Computed values

TiN(100) (clean surface), MoCl5 adsorbed on a full inhibitor layer of CF3COOH (bound by CF3COOH → C2O2F3* + ½ H2; 5.6 per nm²), 1.78 nm² cell
functional: optB88-vdW//r2SCAN+rVV10
remark: not checked against measurements
molecular ΔE_ads (negative for binding): -0.47 eV

a-SiO2 (4.1 OH/nm²), MoOF4 adsorbed on a full inhibitor layer of acetic acid (bound by AcOH + OH* → C2H3O2* + H2O; 3.4 per nm²), less one molecule per cell,, 1.45 nm² cell
functional: ωB97M-V//r2SCAN+rVV10
remark: not checked against measurements; one patch of a glass that a learned potential made; the slab has a lower form
molecular ΔE_ads (negative for binding): -1.06 eV

bare Ru(0001), tetrakis(tert-butoxo)hafnium adsorbed on a full inhibitor layer of butanethiol (bound by BuSH → C4H9S* + ½ H2; 5.7 per nm²), less one molecule per cell,, 1.57 nm² cell
functional: rev-vdW-DF2//r2SCAN+rVV10
remark: not checked against measurements
molecular ΔE_ads (negative for binding): -0.72 eV

a-Si3N4 with 4.3 NH2/nm² and 4.3 NH/nm², HfCl4 adsorbed on a full inhibitor layer of benzotriazole (bound by benzotriazole + NH2* → C6H4N3* + NH3; 3.4 per nm²), less one molecule per cell,, 1.16 nm² cell
functional: r2SCAN+rVV10
remark: not checked against measurements; one patch of a glass that a learned potential made; the slab has a lower form
molecular ΔE_ads (negative for binding): -1.30 eV